DFT results

Q: What does AM05 give for a neutral missing selenium atom ($\mathrm{v_{Se}}$) (site 2 of 2) in tetragonal Y$_4$SiSe$_3$ (space group I4/mmm, tetragonal) (pure-element reservoirs, 32-atom supercell) (remark: doubtful: it includes the strain energy of another functional's geometry)?
A: The formation energy is 4.24 eV.

Q: What does r2SCAN give for a neutral carbon interstitial ($\mathrm{C_{i}}$) in orthorhombic AgCu$_7$ (space group Cmmm, orthorhombic) (copper-rich, 32 atoms/cell)?
A: The formation energy is 2.24 eV.

Task: estimate the r2SCAN result for a neutral native oxygen interstitial ($\mathrm{O_{i}}$) in orthorhombic Fe$_2$ZrO$_5$ (space group Cmcm, orthorhombic) (pure-element reservoirs, 48-atom supercell).
Answer: formation energy 0.78 eV

Q: What does PBEsol give for a neutral missing tantalum atom ($\mathrm{v_{Ta}}$) in cubic TaFe (space group Pm$\bar{3}$m, cubic) (tantalum-rich, 32 atoms/cell)?
A: The formation energy is 2.66 eV.